Sc2O2Se in P-3m1
functional: AM05+U
m_e*: 0.75 mₑ

HfRu2B2 in I4/mmm
functional: PBEsol
remark: without LO-TO splitting
highest optical phonon frequency at Γ: 549 1/cm

GeSi4C5 in Imm2
functional: AK13
remark: doubtful
reciprocal of the direction-averaged inverse hole effective mass: 0.575 mₑ

PbSiO3 (lead metasilicate) in Pm-3m, -4.5% biaxial strain parallel to (001)
functional: LDA
remark: without LO-TO splitting
highest optical phonon frequency at Γ: 780 1/cm